reaction Mo((CH3)3CN)2Cl2* → Mo(CH3C(CH2)(CH3)N)((CH3)3CN)Cl2* + H* on Mo(110) precovered with 5.7 CH3 per nm², surface cell area 1.75 nm² / harmonic transition-state theory on rev-vdW-DF2 (remark: this method missed its lab check on clean surfaces' barriers; a ligand has nearly left the adsorbed molecule; may be too fast, as any rise to the separated fragments isn't counted) / log₁₀ of the forward rate constant kf (s⁻¹) at 200 °C: 4.9 / log₁₀ of the forward rate constant kf (s⁻¹) at 300 °C: 6.3 / log₁₀ of the forward rate constant kf (s⁻¹) at 400 °C: 7.3
decomposition of surface-bound Ir(CH2CHCH2)(CO)3 to surface-bound Ir(CH2CCH2)(CO)3 and H on Ir(111) with 7.4 coadsorbed O atoms per nm², surface cell area 1.61 nm² / harmonic transition-state theory on rev-vdW-DF2 (remark: this method missed its lab check on clean surfaces' barriers; a ligand is bound by another atom than usual; an adsorbed state may be short-lived; the barrier may be far too high, as the path may not begin at the reactant's lowest pose; may be too fast, as any rise to the separated fragments isn't counted) / log₁₀ of the forward rate constant kf (s⁻¹) at 200 °C: 6.1 / log₁₀ of the forward rate constant kf (s⁻¹) at 300 °C: 7.4 / log₁₀ of the forward rate constant kf (s⁻¹) at 400 °C: 8.3
reaction Rh(cod)(Cp)* + O* → Rh(Cp)* + cyclo[CH(O)CH2CH2CHCHCH2CH2CH]* on Rh(100), cod: 1,5-cyclooctadiene / harmonic transition-state theory on RPBE//rev-vdW-DF2 (remark: the path may rise further; the barrier may be too low, as DFT didn't follow the whole path; only an estimate, as no saddle converged) / log10 of the forward reaction rate per site in s⁻¹ at unit coverages and 200 °C: -12.4 / log10 of the forward reaction rate per site in s⁻¹ at unit coverages and 300 °C: -7.8 / log10 of the forward reaction rate per site in s⁻¹ at unit coverages and 400 °C: -4.6 / log10 of the reverse rate coefficient in s⁻¹ per surface site at 300 °C, for unit coverages of the reacting species: -11.5
the reaction Ru(CH2CHCHCH2)(PhEt)* → Ru(CH2CHCHCH)(PhEt)* + H* on Ru(10-15) precovered with 1.2 PhEt per nm², 1.69 nm² cell, PhEt: ethylbenzene / harmonic transition-state theory on rev-vdW-DF2 (remark: this method missed its lab check on clean surfaces' barriers; an adsorbate's ring lies on the surface, and has nearly left its metal; may be too fast, as any rise to the separated fragments isn't counted) / log₁₀ of the forward rate constant kf (s⁻¹) at 200 °C: 9.3 / log₁₀ of the forward rate constant kf (s⁻¹) at 300 °C: 9.9 / log₁₀ of the forward rate constant kf (s⁻¹) at 400 °C: 10.3